r²SCAN predicts that the (210) surface of HfCuSi (space group Pnma) has a surface energy γ of 1.8 J m-2. r2SCAN+rVV10 gives a (010)-oriented surface of disilver chromate (Ag₂CrO₄) (space group No. 62) (spin-paired calculation) (remark: may be polar) a surface energy γ of 0.7 J m-2. r²SCAN gives the Zr₃N₂(101̄4) surface (space group No. 167) a surface energy γ of 2.2 J m-2. r2SCAN+rVV10 gives the Mn₃FeGe₂(013) surface (space group No. 38) a surface energy γ of 1.4 J m-2. r²SCAN gives the Pb₂In₃Br₇(100) surface (space group No. 36) a surface energy γ of 0.1 J m-2. r2SCAN+rVV10 predicts that the Zn₂SiTe₄(103) surface (space group No. 82) (remark: may be polar) has a surface energy γ of 0.5 J m-2. r²SCAN predicts that the BaSr₃O₄(110) surface (space group No. 221) has a surface energy γ of 0.8 J m-2. r²SCAN predicts that the LiGeSbTe₃(0001) surface (space group No. 156) has a surface energy γ of 0.3 J m-2. r2SCAN+rVV10 gives the SrZr(BO₃)₂(011̄2) surface (space group No. 148) a surface energy γ of 0.9 J m-2. r²SCAN predicts that the Hg₄SeS₃(101̄1) surface (space group No. 160) has a surface energy γ of 0.2 J m-2. r²SCAN gives the KCuScTe₃(010) surface (space group No. 63) a surface energy γ of 0.2 J m-2. r²SCAN predicts that the Ca₃Al₂Sb₄(010) surface (space group No. 58) has a surface energy γ of 0.6 J m-2. r2SCAN+rVV10 gives the TaVC(0001) surface (space group No. 156) a surface energy γ of 3.2 J m-2. r²SCAN predicts that the B2 caesium auride(321) surface has a surface energy γ of 0.2 J m-2. r²SCAN gives the MgAgAs-type ScAuSn(100) surface a surface energy γ of 1.3 J m-2. r2SCAN+rVV10 gives the SrW₄O₁₂(100) surface (space group No. 229) a surface energy γ of 1.4 J m-2. r²SCAN gives the Zr₃P(210) surface (space group No. 86) a surface energy γ of 1.9 J m-2. r²SCAN predicts that the aragonite-type praseodymium orthoborate(210) surface has a surface energy γ of 0.9 J m-2. PBEsol predicts that the La₄In₂O(001) surface (space group No. 139) has a surface energy γ of 0.6 J m-2. r²SCAN gives the (001) surface of NiPtSi2 (space group P21/m) (no spin) a surface energy γ of 1.6 J m-2. r²SCAN predicts that the LiNb₂O₅(012̄) surface (space group No. 1) (remark: may be polar) has a surface energy γ of 0.9 J m-2. r²SCAN predicts that the B2 nickel monosilicide(221) surface (spin-paired calculation) has a surface energy γ of 0.5 J m-2. r²SCAN gives the Zr₃NbCo₈(112̄0) surface (space group No. 160) a surface energy γ of 2.5 J m-2. r2SCAN+rVV10 predicts that the (20-1) surface of KTiPSe5 (space group C2/m) has a surface energy γ of 0.2 J m-2. r²SCAN predicts that the (221) surface of MnAl3 (space group Pm-3m) has a surface energy γ of 1.1 J m-2. r²SCAN gives the Ba₆AgO₂(221̄) surface (space group No. 15) a surface energy γ of 0.3 J m-2. r²SCAN gives the (213) surface of MnPd4Au3 (space group I4/mmm) a surface energy γ of 1.5 J m-2. r²SCAN gives the Ra₅Ta₄O₁₅(0001) surface (space group No. 164) a surface energy γ of 0.6 J m-2. r2SCAN+rVV10 gives the W₂SeS₃(112̄0) surface (space group No. 156) a surface energy γ of 2.1 J m-2. r2SCAN+U gives the SrNi₂(PO₄)₂(011̄) surface (space group No. 2) a surface energy γ of 0.6 J m-2. r2SCAN+rVV10 gives the (20-23) surface of Dy (space group P63/mmc) a surface energy γ of 1.3 J m-2. r²SCAN gives the Ba₄Bi₂O(101) surface (space group No. 107) a surface energy γ of 0.5 J m-2.